First-principles data

[GGA-PBEsol] Fe4Co8SiGe3 in Pm-3m: energy of mixing from FeCo2Ge and FeCo2Si in the Fm-3m structure = 1.281 meV/atom